Task: estimate the DFT-PBE result for tetragonal Sr2ZrTiO6 (strontium zirconium titanium oxide) in P4/mmm, tetragonal (P4/mmm chemical order, 33% hetero-pairs) (remark: doubtful: it includes the strain energy of another functional's geometry).
Answer: energy relative to the Fm-3m order 18.51 meV/atom

Task: estimate the PW91 result for tetragonal WMoO6 (tungsten molybdenum oxide) in P4/mmm, tetragonal (P4/mmm chemical order, 67% hetero-pairs) (remark: doubtful: it includes the strain energy of another functional's geometry).
Answer: energy relative to the Fm-3m order -1.758 meV/atom

Q: What does PBE0 give for tetragonal BaCaTi2O6 (barium calcium titanium oxide) in P4/mmm, tetragonal (P4/mmm chemical order, 33% hetero-pairs) (remark: doubtful: it includes the strain energy of another functional's geometry)?
A: The energy relative to the Fm-3m order is -16.82 meV/atom.

Q: What does SevenNet-0 (machine-learned potential) give for tetragonal BST50 (BaSrTi2O6) in P4/mmm, tetragonal (P4/mmm chemical order, 33% hetero-pairs)?
A: The energy relative to the Fm-3m order is -6.610 meV/atom.